* tetragonal AgPtW (P4/nmm): rev-vdW-DF2 (remark: doubtful: it includes the strain energy of another functional's geometry) formation energy -0.12 eV per atom
* Zr2ZnIn (Cmmm): MS0 formation energy -0.36 eV per atom
* ZnSnSeO6 (P312): SevenNet-l3i5 (machine-learned potential) formation energy -1.00 eV per atom
* tetragonal AgHfPt2 (I4/mmm): LAK formation energy -0.78 eV per atom
* In3AlSbAs3 (Amm2): r2SCAN formation energy -0.38 eV per atom
* SnSi5N8 (Pm): r²SCAN+D3(BJ)-ATM (remark: doubtful: it includes the strain energy of another functional's geometry) formation energy -0.98 eV per atom
* TaTi5C6 (P-3m1): PET-OMat-S (machine-learned potential) formation energy -0.86 eV per atom
* monoclinic AsGaIn3N2Sb (Cm): HSE06 formation energy 0.04 eV per atom
* monoclinic Au2O6ScY (P2/m): PBEsol formation energy -1.82 eV per atom
* rhombohedral GeO6PbSc2 (R3): r²SCAN+rVV10 formation energy -2.68 eV per atom
* CuTiGe (I4/mmm): TM formation energy -0.55 eV per atom
* tetragonal Al2MoNi (P4mm): MS-B86bl (remark: doubtful: it includes the strain energy of another functional's geometry) formation energy -0.16 eV per atom
* trigonal CsI3K2 (P-3m1): PET-MAD-S 1.6+D3(BJ) (machine-learned potential) formation energy -1.94 eV per atom
* monoclinic CdO2Sr2Te2Zn (Cm): MACE-MPA-0+D3(BJ) (machine-learned potential) formation energy -1.64 eV per atom
* trigonal CNP2Ta4 (P-3m1): PET-OMat-S (machine-learned potential) formation energy -0.77 eV per atom
* monoclinic GaN4Sc3 (C2/m): AM05 (remark: doubtful: it includes the strain energy of another functional's geometry) formation energy -1.67 eV per atom
* trigonal Br6KNaTe (P312): PET-OMat-S (machine-learned potential) formation energy -1.11 eV per atom
* orthorhombic SiZn2 (Immm): rVV10 (remark: doubtful: it relaxed to a cell whose proportions differ from the given one's by over 8%) formation energy 0.28 eV per atom
* monoclinic Hf2S2Se4Ti (C2/m): rev-vdW-DF2 formation energy -1.44 eV per atom
* rhombohedral As2BeK2Rb2 (R-3m): HSE06 formation energy -0.46 eV per atom
* PbSi3Ge4 (Pm): r2SCAN formation energy 0.13 eV per atom
* orthorhombic Al4CoCuTa4 (Amm2): PET-OMat-S (machine-learned potential) formation energy -0.23 eV per atom
* orthorhombic AlBiInP (Pmc21): PET-OMat-S (machine-learned potential) formation energy -0.09 eV per atom
* trigonal BFSe (P3m1): HSE06+D3(BJ) (remark: doubtful: it includes the strain energy of another functional's geometry) formation energy -1.36 eV per atom